compound  case  functional  remark  result
SiH$_{3}$N(C(CH$_{3}$)(NCH(CH$_{3}$)$_{2}$))(CH(CH$_{3}$)$_{2}$)/CoSi(100) (Co/Si-terminated)  -  rev-vdW-DF2  some starts fell apart, so it may be short-lived  shortest bond from adsorbate N to surface Co 1.97 Å; shortest bond from adsorbate N to surface Si 2.05 Å; shortest bond from adsorbate Si to surface Co 2.20 Å; shortest bond from adsorbate Si to surface Si 2.72 Å; shortest bond from adsorbate H to surface Co 1.52 Å; longest C-C bond length within the adsorbate 1.53 Å
CH3C(N)NH2 adsorbed on Co(0001)  -  rev-vdW-DF2  -  shortest bond from adsorbate N to surface Co 1.90 Å; C-H bond length within the adsorbate 1.10 Å; C-C bond length within the adsorbate 1.50 Å; longest C-N bond length within the adsorbate 1.35 Å; longest N-H bond length within the adsorbate 1.02 Å
N$_{2}$ on unpassivated CoSi$_{2}$(111), Si-Co-Si trilayer-terminated  molecular adsorption, coverage 0.91 nm⁻²  rev-vdW-DF2  -  shortest bond from adsorbate N to surface Co 1.81 Å
HMe-amd adsorbed on Al/Co-terminated CoAl(110)  HMe-amd: N,N'-dimethylacetamidine  rev-vdW-DF2  -  shortest bond from adsorbate N to surface Co 2.00 Å; shortest bond from adsorbate N to surface Al 2.03 Å; shortest bond from adsorbate C to surface Co 2.04 Å; longest C-N bond length within the adsorbate 1.49 Å; C-C bond length within the adsorbate 1.51 Å